Calculated properties

r²SCAN on HSE06 geometries run on wurtzite AlN (P63mc), interstitial H, charge 0, spin 1/2, about C3v symmetry, nucleus: Al with 4 N at 1.89 Å, 3.8 Å from the atom with the most spin, mean of 3 alike (remark: this charge is never the stable one; the isotropic part lacks core polarization) finished: isotropic hyperfine parameter a for ²⁷Al = 3.27 MHz, ²⁷Al anisotropic hyperfine constant b (A∥ = a + 2b) = 0.61 MHz
hybrid DFT (HSE06) run on alpha-Al2O3, C_i defect, charge +1, spin 1/2, about C1 symmetry, nucleus: Al with 6 O at 1.84 to 2.03 Å, 2.5 Å from the atom with the most spin (remark: this charge is never the stable one; the isotropic part lacks core polarization) finished: isotropic hyperfine parameter a for ²⁷Al = 18.1 MHz, ²⁷Al anisotropic hyperfine constant b (A∥ = a + 2b) = 1.44 MHz